First-principles data

r²SCAN+rVV10 predicts that ZnPtO3 in R-3 has a BTE-calculated LTC along the a axis at 300 K using r2SCAN of 15.50 W/m·K, a r2SCAN lattice thermal conductivity κL in the b direction at 300 K from the phonon Boltzmann equation of 15.50 W/m·K, a lattice thermal conductivity κL in the c direction at 300 K from the phonon BTE with the r2SCAN functional of 8.38 W/m·K, a phonon mean free path at which the normalized cumulative κL reaches 0.5 (BTE with r2SCAN, T = 300 K) of 62.5 nm, a mean κ_lat at 300 K with no phonon–isotope scattering (r2SCAN phonon BTE) of 13.31 W/m·K and a relative weight of four-phonon processes in the scattering of heat-conducting phonons at 300 K (r2SCAN Boltzmann transport) of 11.9 %. the Bethe-Salpeter equation (on r²SCAN's bands) predicts that Ti2Zn3O7 in Cmc21 has a S1 exciton binding energy (BSE) of 0.453 eV, a ΔEST of 101.7 meV, a lowest bright exciton oscillator strength for optimally polarised light of 0.4 per nm³, a total oscillator strength of the first bright excitonic transition of 0.14 per nm³, a splitting between the lowest singlet and the first non-dark singlet of 0.000 meV and an energy offset ΔE of the lowest optically bright exciton from the lowest singlet state of 17 meV. DFT (r2SCAN) gives the (01-12) surface of Na2Sb4O11 in R-3c (remark: may be polar) a surface formation energy of 1.26 J/m^2. AMSET without the carriers' screening of phonons (r²SCAN's bands fitted to HSE06's, with spin-orbit coupling) gives AlKTe2 in I4/mcm a polar optical phonon (POP) fraction of intrinsic electron scattering at 600 K of 100 %, an AMSET n-type PF_best/PF_worst at 600 K and the optimal doping for the best axis of 2.0, a maximum n-type power factor along the best axis at 600 K (AMSET) of 7.1 μW/(cm K²), an electrical conductivity at an electron concentration of 10¹⁹ cm⁻³ and 600 K (AMSET) of 43 S/cm and an AMSET-calculated mobility at 600 K for an electron concentration of 10¹⁹ cm⁻³ of 27 cm²/(V s).